First-principles data

crystal; space group; system; method; semilocal ionisation energy [eV]; semilocal electron affinity [eV]
CdInSbTe; Pmn2_1, #31; (010)-oriented surface; r2SCAN+rVV10; 4.86; 4.13